{"formula": "baddeleyite-type HfO₂", "case": "defect pair of strontium incorporated on the hafnium sublattice and a lithium interstitial defect (Sr_Hf–Liᵢ), spin state with total moment 1 μB for defect charge 0 and 0 μB for defect charge -1, metastable form of the defect at charge -1", "xc": "HISS", "remark": "one charge is never the lowest (negative U); this method missed its lab check", "transition level above valence band (0/-1) [eV]": 1.41, "transition level below conduction band (0/-1) [eV]": 5.16}